First-principles data

According to PBEsol, a freestanding sheet of B2PN (remark: doubtful: the cell and its end members may not have kept one structure) has a mixing enthalpy ΔH_mix with respect to BN and BP in the same 2D structure of 401.8 meV atom⁻¹.
At the GFN1-xTB (tight binding) level, a freestanding sheet of B4P3N (remark: doubtful: the cell and its end members may not have kept one structure) shows a mixing enthalpy ΔH_mix with respect to BN and BP in the same 2D structure of 232.7 meV atom⁻¹.